DFT results

With PBE, we obtain for InAl$_4$GaN$_6$ (indium aluminum gallium nitride) (P1) (remark: doubtful: it includes the strain energy of another functional's geometry) a ΔH$_{mix}$ relative to InGa$_5$N$_6$ (R3) and InAl$_5$N$_6$ (R3) of -7.095 meV/atom.